Computed values

When argon diffusion along the Σ5 (310)[001] symmetric tilt grain boundary in fcc rhodium is calculated with DFT-r2SCAN (remark: this method missed its lab check), the segregation energy from its most stable site in bulk Rh (negative if bound) is -2.09 eV.